When polar orthorhombic (Pca21) Hf0.5Zr0.5O2 with Pr on 12.5% of the cation sites and compensating vacancies on 3.12% of the O sites (stress-free, Hf14Zr14Pr4O62 SQS supercell, one configuration) is calculated with r2SCAN+rVV10, the mean Bader charge on Pr atoms is 2.22 e, the mean Bader charge on Hf atoms is 2.72 e, the mean Bader charge on Zr atoms is 2.68 e and the mean Bader charge on O atoms is -1.36 e.
When Os on the Si site in Ni2 Si1 (space group Pnma) (element-rich limits at μ_i = μ_i(pure element) or where a vacancy formation energy reaches zero, other compounds neglected) is calculated with optB86b-vdW on r2SCAN geometries (remark: not checked against measurements), the heat of solution of bulk osmium at the Ni-rich limit is 1.79 eV and the heat of solution of bulk osmium at the Si-rich limit is 3.40 eV.
We ran r2SCAN+rVV10 on a short-circuited capacitor of tetragonal P4mm PbZr0.5Ti0.5O3(001) with Co-terminated CoAl(001) electrodes (17 cation planes thick, ending in (Zr,Ti)O2, ordered alloy, CsCl-type CoAl strained to fit the film, abrupt single-domain model) (remark: this method missed its lab check; sensitive to spin; a band edge is near the Fermi level in r2SCAN+rVV10, so carriers may spill into the film; includes any change in the interface's bonding) and found that its n-type Schottky barrier for P away from the electrode relative to P toward it is 1.32 eV and its effective interfacial screening length is 0.079 Å.
When decomposition of adsorbed Ru(CH3)(CO)2 to adsorbed Ru(CO)2 and adsorbed CH3 on the Ru(0001) surface is calculated with harmonic transition-state theory on rev-vdW-DF2 (remark: this method missed its lab check on barriers; a ligand is bound by another atom than usual), the log10(k_1/s⁻¹), forward step, T = 200 °C is 8.8, the log10(k_1/s⁻¹), forward step, T = 300 °C is 9.3, the log10(k_1/s⁻¹), forward step, T = 400 °C is 9.6 and the log10 of the reverse rate coefficient in s⁻¹ per surface site at 300 °C, for unit coverages of the reacting species is 6.3.
When a free-standing 3.11 nm thick (10-10) film of Re (space group P63/mmc) (26 atomic layers, both faces Re-terminated and cut 0.80 Å above the next layer) is calculated with DFT-r2SCAN, the geometry-optimised interlayer separation (layers 1 and 2 from the top) is 0.669 Å, the geometry-optimised interlayer separation (layers 2 and 3 from the top) is 1.588 Å and the geometry-optimised interlayer separation (layers 3 and 4 from the top) is 0.784 Å.
When a C atom (bonded to 1 C at 1.51 Å and 3 Si at 1.96 to 1.99 Å; 1.6 Å from the defect's centre; 5.5 Å into the 4H-SiC from the interface) at a Si vacancy (charge +2; 6.8 Å into the 4H-SiC from the interface) in a stack of SiO2/4H-SiC(11-20) is calculated with r2SCAN ΔSCF on HSE06 geometries (remark: atoms' shifts narrowly missed their lab check; one small model of the interface; atoms move off their sites), the defect-induced shift in the C 1s binding energy of the same atom is 1.80 eV.
We ran DFT-HSE06 on isolated Au adatom on an unsupported WSi2N4 monolayer (remark: not checked against measurements) and found that its binding energy of the free neutral atom to the sheet (positive if bound) is 0.06 eV.
When a surface Al atom (bonded to 5 O, and to F of the adsorbate; 1.6 Å below the adsorbate-free surface's top heavy atom) beside reacted HF (split into F (on Al) and H (on O)) on (1-102) face of alpha-phase Al2O3, hydroxylated to 4.1 terminally bound and 4.1 bridge-bonded OH per nm² (adsorbed at a surface density of 0.82 × 10¹⁴ per cm²) is calculated with PBEsol ΔSCF on r2SCAN+rVV10 geometries (remark: its lab check passed, but had no case like this; other products may be lower), the Al 2p3/2 BE shift from the substrate signal is 0.38 eV.
When vacancy-mediated migration of Ta in Al1 Rh1 (space group Pm-3m) (on the Al sublattice, in a pair with one Al vacancy) is calculated with optB86b-vdW on r2SCAN geometries (remark: not checked against measurements; activation energies built on it missed their lab check), the 3D migration barrier is 3.24 eV and the highest transition-state energy among the impurity hops, referenced to the ground-state impurity–vacancy complex is 3.24 eV.
We ran rev-vdW-DF2 on the reaction Ir(CH2CH)(C2H4)(acac)* → Ir(CH2CH)(acac)* + C2H4* on Ir(100) (acac: acetylacetonate) (remark: this method puts whole depositions too far uphill) and found that its surface reaction energy ΔE, each adsorbate in its own cell is -0.13 eV.
We ran r2SCAN+rVV10//rev-vdW-DF2 on the reaction 21/2 [AlH(CH3)2]2(g) + 9/4 [CuCl]4(g) → Cu9Al4(s) + 8 Al(CH3)3(g) + 9 Al(CH3)2Cl(g) + 21/2 H2(g) (remark: this method missed its lab check, putting depositions too far uphill) and found that its ΔE_elec of reaction is -8.37 eV, its Gibbs free energy of reaction at 200 °C and 1 bar partial pressure of each gas is -18.92 eV, its Gibbs free energy of reaction at 300 °C and 1 bar partial pressure of each gas is -20.95 eV and its Gibbs free energy of reaction at 400 °C and 1 bar partial pressure of each gas is -22.97 eV.
We ran RPBE//rev-vdW-DF2 on CH3 adsorbed on Al-terminated RuAl(100) with 2.5 EtCp groups per nm² adsorbed beforehand (supercell area of 1.61 nm²) (remark: the same calculation in rev-vdW-DF2 missed its lab check on clean surfaces; the layer rearranges into a higher form than its reference, and a lower one may exist; the search may have missed a lower arrangement of the layer; the clean surface's cell may differ in width) and found that its change in adsorption energy relative to the clean surface (positive = weaker binding) is 1.03 eV.
We ran DFT-r2SCAN on Fd-3m diamond doped to a level of 2.8×10²¹/cm³ by replacing 1.56% of its C with Si (neutral dopants on a regular lattice, r2SCAN cell of the dopant-free crystal, SOC off) (remark: not checked against measurements) and found that its root-mean-square matrix element for electron scattering by dopants, multiplied by the cell volume, at wavevector transfer 0.88 Å⁻¹ and 0.00 eV from the band edge is 25 eV Å³.
When the reaction Al(EtCp)(CH3)2* → Al(CH3)2* + (EtCp)* on Al-terminated Ni2Al3(10-11) is calculated with harmonic transition-state theory on r2SCAN+rVV10//rev-vdW-DF2 (remark: the same calculation in rev-vdW-DF2 missed its lab check on barriers), the log10 of the reverse rate coefficient in s⁻¹ per surface site at 300 °C, for unit coverages of the reacting species is 7.7 and the log10 of the reaction probability per incident gas molecule at 300 °C is 0.0.
We ran DFT-HSE06 on Zn on the Al site next to a missing N atom in Al1 N1 (charge -1, spin 1/2, about Cs symmetry, nucleus: N with 4 Al at 1.87 to 1.89 Å, 1.88 Å from the atom with the most spin) and found that its p-orbital spin population in the atom's PAW sphere is 0.027 electrons.
When Mn on the Ga site next to a missing Ga atom in Ga1 N1 (charge -2, spin 3/2, about Cs symmetry, nucleus: Ga with 4 N at 1.94 to 1.96 Å, 3.18 Å from the atom with the most spin) is calculated with PBEsol on HSE06 geometries (remark: may be spin-contaminated; the isotropic part lacks core polarization), the isotropic hyperfine parameter a(⁶⁹Ga) is 16.5 MHz and the axial hyperfine coupling constant b of ⁶⁹Ga (with A∥ = a + 2b) is 0.67 MHz.
When the recoil ejection of HfF from the surface of hydroxylated monoclinic HfO2(-111), with 2.3 terminal OH and 2.3 bridging OH per nm², then modified (OH replaced by F: 3.1 per nm²) (kick along the outward normal to the group HfF as a whole with ligands that it shared with its neighbours, which has 6 Hf-O and 1 F-Hf bonds to the surface and whose Hf lies 2.01 Å below the highest atom, 1.31 nm² cell at 0 K) is calculated with DFT-r2SCAN (remark: not checked against measurements), the frozen-fragment dissociation energy for loss of neutral HfF is 23.82 eV.
When the gas-phase protolysis GeClI3 + HI → GeI4 + HCl is calculated with CCSD(T)//ωB97X-D3(BJ) (remark: the same calculation in ωB97M-V missed its lab check on activation energies; its basis overbinds saddles with such heavy atoms, so the barrier is probably too low), the activation enthalpy ΔH‡ at 298 K for the singlet pathway from isolated reactants is 144.0 kJ mol⁻¹.
We ran ωB97M-V/SMD//B3LYP-D4 on the fourth intermediate in the aqueous cleavage of the Si-N bond of Si(NH2)(OH)2-NHSiH3 (a cluster model of silicon nitride) by water (helped by NH3) (3 further explicit waters, etchant at 1 mol/L, associative path; at this point: adduct) and found that its Si–N(leaving group) Wiberg bond index is 0.33, its IAO net charge q(Si) of the central atom is 1.81 e and its leaving N atom charge (IAO) is -0.94 e.
We ran PBEsol (partly with r2SCAN force constants) + T-matrix on an interstitial Mo atom in C (space group Fd-3m) (charge-neutral) (remark: not checked against measurements; from a small supercell, whose images affect the defect strongly) and found that its frequency of the lowest phonon-scattering resonance, sharp or broad, determined from scattering phase shifts is 6.8 THz.
When an Co atom replacing W at the coincident-lattice interface between tetragonal WSi2(110) and the Si-terminated (111) face of 3C-SiC (solute coverage 1 atom per 0.71 nm², 4:9 coincidence cell, 0.2° rotation, SiC strained -1.7% and -2.5%) is calculated with DFT-PBEsol (remark: the same calculation in r2SCAN missed its lab check; an idealized interface, with no sites tried inside the SiC), the Rice-Wang change in work of separation per solute atom, solute on the WSi2 fracture surface (negative if embrittling) is -0.81 eV.
When an O atom (neighbours Ga at 1.86 Å (which has 4 O), In at 2.09 Å (5 O), In at 2.22 Å (5 O); 2.57 Å from the defect) at an O vacancy (charge 0; the missing O was bonded to 3 In and 1 Ga; nearest metals Ga at 1.6 Å, In at 2.0 Å, In at 2.3 Å, In at 2.7 Å and Ga at 3.4 Å) in amorphous In-Ga oxide (In:Ga = 3:1) is calculated with HSE06 ΔSCF on r2SCAN geometries (remark: not checked against measurements; a learned potential made the glass; it may ionize in a larger cell), the O 1s chemical shift in binding energy, referenced to the average of all O sites in the defect-free film is 0.01 eV.
We ran rev-vdW-DF2 on the band of the O-H stretch of weakly hydrogen-bonded OH bonded to Si (the higher in wavenumber of 2 such; 2 modes per cell) at the reacting site after the step Sn-O-H* + HfCl4 → Sn-O-HfCl3* + HCl (earlier: SnCl4 binds at O-H and loses Cl as HCl, then H2O replaces the grafted group's Cl with OH, releasing HCl (three times)) on (101) surface of α-cristobalite SiO2 with 4.9 Q³ silanols/nm² (1.6 nm² surface cell) (remark: not checked against measurements; the product may have lower forms) and found that its absolute IR intensity A per cell (E-field perpendicular to the surface) is 23 km/mol.
When a Zn atom (neighbours O at 1.94, 1.95 and 2.04 Å; H at 1.71 Å; nearest metal Ga at 2.76 Å; 1.71 Å from the defect) at an O vacancy holding one H (charge 0; as H on metal; the missing O was bonded to 1 In and 2 Zn; nearest metals Zn at 1.8 Å, Zn at 1.9 Å, In at 2.5 Å, Zn at 2.8 Å and In at 3.0 Å) in amorphous InGaZnO_x (In/Ga/Zn molar ratio 1/1/4) is calculated with LAK on r2SCAN geometries (remark: not checked against measurements; a learned potential made the glass; the isotropic part lacks core polarization; this form is never the stable one in HSE06), the a_iso(⁶⁷Zn) is 13.9 MHz, the zinc-67 principal hyperfine parameter A of smallest magnitude is 11.5 MHz, the ⁶⁷Zn hyperfine tensor eigenvalue of second-largest magnitude is 13.3 MHz and the largest-magnitude ⁶⁷Zn A-tensor principal component is 16.9 MHz.